Crystal & Symmetry & System & Theory & Result \\
\hline
Mo$_{2}$CrB$_{2}$(100) surface & P4/mbm, No. 127 & outermost layer a half-occupied layer of Cr, subsurface B & r2SCAN meta-GGA & moment within spheres of topmost atoms (Cr) 3.35 μB \\
Ta4Fe4Si7 & I4/mmm & (101) surface, ending in half a plane of Ta2Si2 over 2 Fe & r2SCAN meta-GGA & moment within spheres of topmost atoms (Fe) 2.66 μB \\
TiGeVO$_{6}$(100) surface & P4$_{2}$nm, No. 102 & outermost layer 3 O, subsurface TiGeV & r²SCAN+U & moment within spheres of topmost atoms (V) 0.74 μB \\
GdCoSi$_{2}$(110) surface & Cmcm, No. 63 & outermost layer Gd, subsurface Si & r2SCAN meta-GGA & moment within spheres of topmost atoms (Gd) 7.09 μB \\
Fe$_{6}$Ge$_{5}$(021) surface & C2/m, No. 12 & outermost layer Ge (out of 3 Ge), subsurface 2 Ge (out of 3 Ge) and 2 Fe & r2SCAN meta-GGA & moment within spheres of topmost atoms (Fe) 2.70 μB \\
Sr$_{2}$MnTiO$_{6}$(111) surface & Fm$\bar{3}$m, No. 225 & outermost layer a half-occupied layer of Mn, subsurface SrO$_{3}$ & r²SCAN+U & moment within spheres of topmost atoms (Mn) 2.22 μB \\
PbNiF$_{6}$(01$\bar{1}$2) surface & R$\bar{3}$, No. 148 & outermost layer F, subsurface 2 F & r²SCAN+U & moment within spheres of topmost atoms (Ni) 1.72 μB \\
Co$_{5}$Ge$_{3}$(221) surface & Cmmm, No. 65 & outermost layer CoGe, subsurface Co$_{3}$Ge & r2SCAN meta-GGA & moment within spheres of topmost atoms (Co) 1.33 μB \\
L12 Ni$_{3}$Pd(111) surface & - & outermost layer Ni$_{3}$Pd, subsurface Ni$_{3}$Pd & r2SCAN meta-GGA & moment within spheres of topmost atoms (Ni) 0.95 μB; moment within spheres of topmost atoms (Pd) 0.29 μB \\
CsCl-type FeRh(111) surface & - & outermost layer a half-occupied layer of Fe, subsurface Rh & r2SCAN meta-GGA & moment within spheres of topmost atoms (Fe) 3.44 μB; moment within spheres of topmost atoms (Rh) 0.98 μB \\
CuMg$_{2}$V$_{2}$O$_{8}$(101) surface & P2$_{1}$/c, No. 14 & outermost layer O (out of CuO$_{2}$), subsurface MgO, a half-occupied layer of O, V, O, CuO (out of CuO$_{2}$), O, V, MgO and 2 O & r2SCAN meta-GGA & moment within spheres of topmost atoms (Cu) 0.63 μB \\
delta-Ti$_{3}$Hg(111) surface & - & outermost layer Ti$_{3}$Hg, subsurface Ti$_{3}$Hg & r2SCAN meta-GGA & moment within spheres of topmost atoms (Ti) 1.36 μB \\
Mn$_{4}$B$_{2}$S$_{6}$O$_{25}$(0001) surface & P$\bar{3}$, No. 147 & outermost layer Mn, subsurface 3 O & r²SCAN+U & moment within spheres of topmost atoms (Mn) 4.01 μB \\
Gd$_{2}$W$_{4}$O$_{15}$(010) surface & P$\bar{1}$, No. 2 & outermost layer O, subsurface O and W & r2SCAN meta-GGA & moment within spheres of topmost atoms (Gd) 6.71 μB \\
NiPtO$_{3}$(0001) surface & R$\bar{3}$, No. 148 & outermost layer Ni, subsurface 3 O & r²SCAN+U & moment within spheres of topmost atoms (Ni) 1.54 μB \\
MnTa$_{2}$Se$_{6}$(20$\bar{1}$) surface & C2/m, No. 12 & outermost layer Se, subsurface 2 Se & r²SCAN+rVV10 & moment within spheres of topmost atoms (Mn) 3.37 μB \\